Simulation summary

Ru6IrAg (P4/mmm), neutral Ir_{Ag} center, 32-atom supercell | HSEsol | density of states within about 0.4 eV of the Fermi energy 0.843 states/eV per atom
NbIrCu4 (F-43m), neutral Nb_{Cu} center, 24-atom supercell | SCAN+rVV10 | density of states within about 0.4 eV of the Fermi energy 0.469 states/eV per atom
CuAl3 (P-3m1), In_{Al} center (site 5 of 7), x_In = 8.33% | LDA | density of states within about 0.4 eV of the Fermi energy 0.356 states/eV per atom
YOs2Si2 (I4/mmm), neutral Si vacancy, 25-atom cell | r²SCAN | density of states within about 0.4 eV of the Fermi energy 0.566 states/eV per atom